| Crystal | Space group | Functional | Result |
|---|---|---|---|
| Al4La2Pd3Sn | P-4m2 | DFT (r2SCAN) | mean atoms-in-molecules (AIM) basin volume for La 22.6 Å^3; mean atoms-in-molecules (AIM) basin volume for Pd 29.3 Å^3; mean atoms-in-molecules (AIM) basin volume for Al 11.1 Å^3; mean atoms-in-molecules (AIM) basin volume for Sn 28.9 Å^3 |
| Al3C5Zr3 | P63/mmc | DFT (r2SCAN) | mean atoms-in-molecules (AIM) basin volume for Zr 11.7 Å^3; mean atoms-in-molecules (AIM) basin volume for Al 4.2 Å^3; mean atoms-in-molecules (AIM) basin volume for C 17.3 Å^3 |
| Ga2RhTa | P4/mmm | DFT (r2SCAN) | mean atoms-in-molecules (AIM) basin volume for Ta 16.6 Å^3; mean atoms-in-molecules (AIM) basin volume for Rh 16.6 Å^3; mean atoms-in-molecules (AIM) basin volume for Ga 13.1 Å^3 |
| Ca6AgIn | I4/mmm | DFT (r2SCAN) | mean atoms-in-molecules (AIM) basin volume for Ca 29.6 Å^3; mean atoms-in-molecules (AIM) basin volume for Ag 46.5 Å^3; mean atoms-in-molecules (AIM) basin volume for In 55.3 Å^3 |